lutetium platinum silicide (Lu₃Pt₄Si₄) [Immm, orthorhombic] was studied in r2SCAN meta-GGA, where its heat of formation equals -1.15 eV atom⁻¹.
Within DFT (PBE), the Li-Ce-Tl compound LiCeTl₄ [P3̄m1, trigonal] is found to have a heat of formation of -0.09 eV atom⁻¹.
Within r²SCAN+U, silver manganese iron oxide (AgMn₂FeO₆) [C2/m, monoclinic] is found to have a heat of formation of -1.52 eV atom⁻¹.
Within r2SCAN meta-GGA, Pt2CoGa [I4/mmm] is found to have a heat of formation of -0.44 eV atom⁻¹.
Within r²SCAN+U+rVV10, KCoAsO4 [R-3] is found to have a heat of formation of -1.67 eV atom⁻¹.
Within r²SCAN+rVV10, lead magnesium fluoride (Pb₂MgF₆) [P2₁, monoclinic] is found to have a heat of formation of -2.99 eV atom⁻¹.
Within r²SCAN+rVV10, Br₂Pt₄Se₃ [C2/c, monoclinic] is found to have a heat of formation of -0.31 eV atom⁻¹.
Within r2SCAN meta-GGA, sodium tungsten oxide (NaW₂O₆) [Fm3̄m, cubic] is found to have a heat of formation of -2.33 eV atom⁻¹.
lanthanum rhodium germanide (LaRh₆Ge₄) [P6̄m2, hexagonal] was studied in r2SCAN meta-GGA, where its heat of formation equals -0.79 eV atom⁻¹.
potassium iron palladium fluoride (KFePdF₆) [P4/nmm, tetragonal] was studied in r²SCAN+U, where its heat of formation equals -2.36 eV atom⁻¹.
Within r2SCAN meta-GGA, K₂O₈Se₂Sr [R3̄m, rhombohedral] is found to have a heat of formation of -1.71 eV atom⁻¹.
Within HSEsol, sodium gold phosphide (NaAu₂P) [P4/nmm, tetragonal] is found to have a heat of formation of -0.32 eV atom⁻¹.
Within r2SCAN meta-GGA, the Co-Ni-Ga compound Co₇Ni₃Ga₄ [R3, rhombohedral] is found to have a heat of formation of -0.03 eV atom⁻¹.
Within DFT (PBE), DyPtCuGe2 [I-4m2] is found to have a heat of formation of -0.67 eV atom⁻¹.
barium chromium oxide (Ba₃CrO₅) [I4/mcm, tetragonal] was studied in DFT (PBE), where its heat of formation equals -2.52 eV atom⁻¹.
Cs2SrSn4 [R3m] was studied in DFT (PBE), where its heat of formation equals -0.35 eV atom⁻¹.
Li11Ni4Te3O19 [P1] was studied in r²SCAN+U, where its heat of formation equals -1.76 eV atom⁻¹.
rubidium molybdenum bromide (RbMoBr₆) [R3̄m, rhombohedral] was studied in r²SCAN+rVV10, where its heat of formation equals -0.94 eV atom⁻¹.
Within r²SCAN+U, MnFeF5 [C2/c] is found to have a heat of formation of -2.74 eV atom⁻¹.
Within r2SCAN meta-GGA, barium copper selenide (BaCuSe₂) [P4/nmm, tetragonal] is found to have a heat of formation of -1.11 eV atom⁻¹.
HfClF3 [P21/c] was studied in r²SCAN+rVV10, where its heat of formation equals -3.50 eV atom⁻¹.
Within r²SCAN+rVV10, Bi2TeSe2 [P-3m1] is found to have a heat of formation of -0.34 eV atom⁻¹. Measurements on Bi2TeSe2 (R-3m) find a formation enthalpy of -128 kJ/mol.
Within DFT (PBE), K4Mn3F12 [I4/mmm] is found to have a heat of formation of -2.64 eV atom⁻¹.
BaFSbSr [P2₁/c, monoclinic] (NSP calculation) was studied in r²SCAN+rVV10, where its heat of formation equals -2.42 eV atom⁻¹.